{"compound": "amorphous SiO2 with 4.1 OH per nm²", "system": "reaction O-[C3H9Si]* + MoOCl4 → O-MoCl4(O[C3H9Si])* at a full inhibitor layer of (dimethylamino)trimethylsilane (bound by SiMe3(NMe2) + H* → SiC3H9* + C2H7N; 2.8 per nm²), 1.45 nm² cell, gas at 10 Pa", "method": "transition-state theory on r²SCAN+rVV10", "remark": "not checked against measurements; one patch of a glass that a learned potential made; the product can fall back, so it assumes a further step that takes 1 s; the slab has a lower form; with estimated vibrations", "log10 of the net rate per site in s⁻¹, ignoring competing reactions (250 °C)": -14.7, "log10 of the net rate per site in s⁻¹, ignoring competing reactions (400 °C)": -13.4, "log10 of the net rate per site in s⁻¹, ignoring competing reactions (550 °C)": -13.5}
{"compound": "non-crystalline Si₃N₄ with 4.3 surface NH₂ and 4.3 surface NH per square nanometer", "system": "reaction N-[C3H7Cl2Si]* + MoO2Cl2 → N-MoOCl2(O[C3H7Cl2Si])* at a full inhibitor layer of trichloro(propyl)silane (bound by Si(nPr)Cl3 + H* → SiC3H7Cl2* + HCl; 2.6 per nm²), surface cell area 1.16 nm², p = 10 Pa", "method": "transition-state theory on r²SCAN+rVV10", "remark": "not checked against measurements; its edge-sharing tetrahedra may be unusually reactive; one patch of a glass that a learned potential made; the product can fall back, so it assumes a further step that takes 1 s; the slab has a lower form; the top may be a constrained point on the way into the layer; with estimated vibrations", "log10 of the net rate per site in s⁻¹, ignoring competing reactions (250 °C)": -17.9, "log10 of the net rate per site in s⁻¹, ignoring competing reactions (400 °C)": -14.0, "log10 of the net rate per site in s⁻¹, ignoring competing reactions (550 °C)": -12.5}